DFT results

According to r2SCAN+rVV10, MnY₃Te in P2₁/m has an elastic constant (C44) of 33.8 GPa, an elastic constant (C55) of 32.1 GPa, an elastic constant (C66) of 41.5 GPa, an elastic constant (C15) of 2.4 GPa, an elastic constant (C25) of 4.2 GPa and an elastic constant (C35) of -11.4 GPa.
According to r2SCAN+U, VSnF₄ in C2/c has an elastic constant (C46) of -6.6 GPa.
At the DFT (r2SCAN) level, AlBiSr₂S₅ in Cmc2₁ shows an elastic constant (C44) of 21.2 GPa, an elastic constant (C55) of 36.8 GPa and an elastic constant (C66) of 29.6 GPa.
According to DFT (r2SCAN), ZnRh₆Fe in P4/mmm has an elastic constant (C11) of 305 GPa, an elastic constant (C12) of 209 GPa, an elastic constant (C13) of 199 GPa, an elastic constant (C33) of 305 GPa, an elastic constant (C44) of 136 GPa and an elastic constant (C66) of 144 GPa.
At the DFT (r2SCAN) level, SrLu2S4 in Pnma shows an elastic constant (C11) of 111 GPa, an elastic constant (C12) of 36.1 GPa, an elastic constant (C13) of 42.9 GPa, an elastic constant (C22) of 139 GPa, an elastic constant (C23) of 45.9 GPa and an elastic constant (C33) of 132 GPa.
At the DFT (r2SCAN) level, LaPt3P in P4mm shows an elastic constant (C11) of 226 GPa, an elastic constant (C12) of 120 GPa, an elastic constant (C13) of 139 GPa, an elastic constant (C33) of 263 GPa, an elastic constant (C44) of 69.3 GPa and an elastic constant (C66) of 54.3 GPa.
According to DFT (r2SCAN), Ru₂CoSc₃ in Cmmm has an elastic constant (C44) of 48.4 GPa, an elastic constant (C55) of 49.0 GPa and an elastic constant (C66) of 81.3 GPa.
At the r2SCAN+rVV10 level, Y6CS2 in C2/m shows an elastic constant (C11) of 84.9 GPa, an elastic constant (C12) of 39.3 GPa, an elastic constant (C13) of 57.9 GPa, an elastic constant (C22) of 128 GPa, an elastic constant (C23) of 32.5 GPa and an elastic constant (C33) of 96.6 GPa.
At the DFT (r2SCAN) level, Fe₆V₇ in R3̄m shows an elastic constant (C11) of 356 GPa, an elastic constant (C12) of 129 GPa, an elastic constant (C13) of 94.5 GPa, an elastic constant (C33) of 302 GPa, an elastic constant (C44) of 73.8 GPa and an elastic constant (C14) of 4.8 GPa.
At the DFT (r2SCAN) level, ordered Hf₀.₅Ti₀.₅O₂ in P2/c shows an elastic constant (C11) of 467 GPa, an elastic constant (C12) of 129 GPa, an elastic constant (C13) of 157 GPa, an elastic constant (C22) of 202 GPa, an elastic constant (C23) of 150 GPa and an elastic constant (C33) of 458 GPa.
At the DFT (r2SCAN) level, MnPS in P2₁/c shows an elastic constant (C11) of 298 GPa, an elastic constant (C12) of 41.6 GPa, an elastic constant (C13) of 22.0 GPa, an elastic constant (C22) of 311 GPa, an elastic constant (C23) of 45.4 GPa and an elastic constant (C33) of 216 GPa.
At the DFT (r2SCAN) level, CaBi6O4(PO4)4 in P-1 shows an elastic constant (C24) of 0.2 GPa, an elastic constant (C25) of 4.9 GPa, an elastic constant (C26) of -3.6 GPa, an elastic constant (C34) of 2.9 GPa, an elastic constant (C35) of -2.1 GPa and an elastic constant (C36) of 8.6 GPa.